Q: What does PET-OMAD-S (machine-learned potential) give for Sr2Br2ClI (P3m1) (remark: doubtful: the cell and its end members may not have kept one structure)?
A: The ΔE_mix vs. P-6m2 Sr2Br3I and P-6m2 Sr2Cl3I is 10.28 meV/atom.